Q: What does hybrid DFT (HSE06) give for interstitial hydrogen close to the interface of a HfO2/SiO2 bilayer on (001)-oriented Si0.5Ge0.5 biaxially strained to the Si lattice constant (0.6 Å into the amorphous SiO2 from interface 1, the upper (001) face of Si0.5Ge0.5 against SiO2, bonded to 1 Ge + 1 Si at charge +1, bonded to 1 Si at charge -1) (remark: one site in one model; shallow levels aren't counted; its rebonding leaves an atom further out short of a bond; its depth differs with its charge)?
A: The most stable defect charge state with the Fermi energy at the valence-band maximum of Si0.5Ge0.5 is 1 e and the stable charge state at the CBM of Si0.5Ge0.5 is -1 e.

Task: estimate the DFT (r2SCAN) result for interstitial H at the interface between SiO2 and Si0.5Ge0.5(001) strained to the Si lattice (amorphous SiO2 layer, 1.1 Å away from interface 2, bonded to 2 silicon atom(s) when the charge is +1 and 1 when it is -1) (remark: one site in one model; shallow levels aren't counted; its rebonding leaves an atom further out short of a bond; its depth differs with its charge).
Answer: most stable defect charge state with the Fermi energy at the valence-band maximum of Si0.5Ge0.5 0.00 e and stable charge state at the CBM of Si0.5Ge0.5 -1 e